r²SCAN with HSE06's shift run on amorphous (SiO2)0.35(ZrO2)0.271(Al2O3)0.13(BaO)0.249 (remark: a learned potential made the glass) finished: calculated Tauc gap = 5.78 eV, real part of the refractive index at 633 nm = 1.762